Simulation summary

Hf3Zr2N5 (R-3m) by r2SCAN meta-GGA → density of electronic states g(E) within roughly 0.4 eV on either side of the Fermi level 0.313 states/eV per atom
Bi3SbS3Te3 (Pm) by HSE06@PBE → calculated band gap 0.5 eV